Simulation summary

## spinel Cr2O4Zn, +2.4% (001) biaxial strain, out-of-plane dimension fixed
optB86b-vdW+U results
remark: not the ground state
net moment: 0.86 μB per atom

## BrI2PbRb (space group Pmmm), at p = 3 GPa
PBEsol results
volume: 37.5 Å³ per atom

## Fe5InSm (space group P63/mmc)
PBE results
volume: 15.6 Å³ per atom

## Hf3N5V2 (space group R-3m), biaxial ε∥ = +3%, (0001) plane
PBEsol results
density of states within about 0.2 eV of the Fermi level: 0.544 states/eV per atom
energy relative to the unstrained cell: 26.23 meV/atom
mean in-plane stress, positive in tension: 13.01 GPa